Simulation summary

* Ni$_4$Co$_4$Si$_3$Ge (No. 6): DFT (r2SCAN) average of the 13 shortest interatomic distances from the Ni site 2.527 angstrom